Within HISS, a (110) film of PdNi4 (about 9 Å thick ({100} on the underlying cubic axes), with Pt for the outermost Pd) is found to have a theoretical band gap Eg of 0.0 eV.